First-principles data

Task: estimate the HSE result for NaOsF6 (space group R-3m) (remark: without LO-TO splitting).
Answer: highest-frequency Γ mode without LO–TO splitting 701 cm-1

Task: estimate the SCAN result for Sc2GeTe4 (space group R-3m) (remark: doubtful: it includes the strain energy of another functional's geometry).
Answer: E_form -0.32 eV per atom

Q: What does r²SCAN give for LiIBr2 (space group P6_3/mmc)?
A: The cell volume per atom is 31.5 Å³/atom.

Task: estimate the PBEsol+D3(BJ)-ATM result for Heusler TiPd2Sn (space group Fm-3m) (remark: without LO-TO splitting).
Answer: highest-frequency Γ mode without LO–TO splitting 190 cm-1

Task: estimate the SevenNet-0 (machine-learned potential) result for NbVPt3Zn (space group I4/mmm).
Answer: cell volume per atom 15.5 Å³/atom

Task: estimate the MACE-MPA-0 (machine-learned potential) result for CrNi3S4 (space group P-43m) (remark: without LO-TO splitting).
Answer: highest-frequency Γ mode without LO–TO splitting 395 cm-1

Task: estimate the HISS result for BaMgN12 (space group F222).
Answer: theoretical bandgap energy 5.00 eV

Q: What does HSE12s give for Co2AlGe (space group P4/mmm) (on the lattice of Co2AlSi)?
A: The net spin moment is 0.44 μB/atom.